First-principles data

PBEsol ΔSCF on r2SCAN+rVV10 geometries predicts that a Hf atom (bonded to 4 N, and to F of the surface) of intact adsorbed Hf(NEtMe)4 on fluorinated monoclinic HfO2(-111), with 18.3 F per nm² (coverage 0.76 per nm²) (remark: its lab check passed, but had no case like this; the surface is metastable, as it has a lower form; its calibration, in a metal, may not carry over; a bond of the surface opens; less sure for a transition metal in a compound) has a core-level Hf 4f7/2 binding energy (from the vacuum level of the adsorbate-free surface, calibrated to one measured line) of 21.26 eV.
PBEsol ΔSCF on r2SCAN+rVV10 geometries gives a Hf atom (in C6H16HfN2O; bonded to O and 2 N, and to 2 O of the surface) of the adsorbed product of the step O-Hf(NEtMe)3* + O → O-HfO(NEtMe)2* + NEtMe (earlier: Hf(NEtMe)4 binds at O-H and loses NEtMe as HNEtMe) on α-cristobalite SiO2 (101) with silanol number αOH = 4.9 nm⁻² (single silanols) (adsorption density 0.61 nm⁻²) (remark: its lab check passed, but had no case like this; its calibration, in a metal, may not carry over; the product may have lower forms; less sure for a transition metal in a compound) a core-level Hf 4f7/2 binding energy (from the vacuum level of the adsorbate-free surface, calibrated to one measured line) of 21.17 eV.
HSE06 ΔSCF on r2SCAN+rVV10 geometries predicts that a Hf atom (in C4H13HfN2O; bonded to 2 N and O, and to 2 O of the surface) of the adsorbed product of the step O-Hf(NMe2)3* + H2O → O-Hf(NMe2)2(OH)* + HNMe2 (earlier: Hf(NMe2)4 binds at O-H and loses NMe2 as HNMe2) on hydroxylated monoclinic ZrO2(-111), with 4.5 bridging OH per nm² (coverage 0.75 per nm²) (remark: its lab check passed, but had no case like this; its calibration, in a metal, may not carry over; the product may have lower forms; less sure for a transition metal in a compound) has a core-level Hf 4f7/2 binding energy (from the vacuum level of the adsorbate-free surface, calibrated to one measured line) of 20.34 eV.